{"formula": "gas-phase dissociative ionization e⁻ + CF3CH=CHF → CF3CCHF⁺ (rearranged) + H + 2 e⁻", "case": "parent molecule: (E)-1,3,3,3-tetrafluoropropene", "xc": "CCSD(T)//ωB97X-D3(BJ)", "0 K thermochemical limit for the reaction [eV]": 12.88}
{"formula": "electron-induced loss of a singly charged chlorine cation from gas-phase AlCl2(OH2) leaving neutral AlCl(OH2) and 2 free electrons", "xc": "CCSD(T)//ωB97X-D3(BJ)", "remark": "not checked against measurements", "0 K thermochemical limit for the reaction [eV]": 16.40}
{"formula": "gas-phase dissociative electron attachment e⁻ + SiMeF → SiMe⁻ + F", "xc": "PBE0-D3(BJ)//ωB97X-D3(BJ)", "remark": "not checked against measurements", "0 K thermochemical limit for the reaction [eV]": 5.20}
{"formula": "electron-induced loss of a singly charged hydrogen cation from gas-phase GeHFCl2 leaving neutral GeFCl2 and 2 free electrons", "xc": "r²SCAN-D4//ωB97X-D3(BJ)", "remark": "not checked against measurements", "0 K thermochemical limit for the reaction [eV]": 16.85}
{"formula": "electron-impact ion-pair formation from gas-phase MoO(OH) giving Mo(OH)⁺ and O⁻", "xc": "ωB97M-V//ωB97X-D3(BJ)", "remark": "not checked against measurements; unsure, as CCSD(T) disagrees", "0 K thermochemical limit for the reaction [eV]": 12.43}
{"formula": "the gas-phase dissociative electron attachment e⁻ + FeCp(NH2) → FeCp⁻ + NH2", "xc": "PBE0-D3(BJ)//ωB97X-D3(BJ)", "remark": "not checked against measurements", "0 K thermochemical limit for the reaction [eV]": 2.89}
{"formula": "electron-impact ion-pair formation from gas-phase SnF3(OH) giving SnF2(OH)⁺ and F⁻", "xc": "B2GP-PLYP-D3(BJ)//ωB97X-D3(BJ)", "remark": "not checked against measurements", "0 K thermochemical limit for the reaction [eV]": 10.62}
{"formula": "electron-impact cracking of GaH2(NH2) gas to GaH2⁺ + NH2 + 2e⁻", "xc": "B2GP-PLYP-D3(BJ)//ωB97X-D3(BJ)", "remark": "not checked against measurements", "0 K thermochemical limit for the reaction [eV]": 10.95}
{"formula": "gas-phase ion-pair formation e⁻ + InCl2(NHtBu) → InCl(NHtBu)⁺ + Cl⁻ + e⁻", "xc": "B2GP-PLYP-D3(BJ)//ωB97X-D3(BJ)", "remark": "not checked against measurements", "0 K thermochemical limit for the reaction [eV]": 7.23}
{"formula": "gas-phase dissociative ionization e⁻ + MoCp2(OMe) → MoCp2 + OCH3⁺ (rearranged) + 2 e⁻", "xc": "r²SCAN-D4//ωB97X-D3(BJ)", "remark": "not checked against measurements", "0 K thermochemical limit for the reaction [eV]": 10.11}
{"formula": "BO + H⁻ channel of DEA to gaseous B(O)H", "xc": "PBE0-D3(BJ)//ωB97X-D3(BJ)", "remark": "not checked against measurements", "0 K thermochemical limit for the reaction [eV]": 4.04}
{"formula": "InCl(OCH2CF3)⁻ formation by electron attachment to gas-phase InCl2(OCH2CF3) with loss of a neutral chlorine atom", "xc": "B2GP-PLYP-D3(BJ)//ωB97X-D3(BJ)", "remark": "not checked against measurements", "0 K thermochemical limit for the reaction [eV]": 0.28}